Calculated properties

Q: What does MS0 give for Y2NiGe3 (P6/mmm) (+3% biaxial strain in the (11-20) plane)?
A: The calculated band gap is 0.0 eV.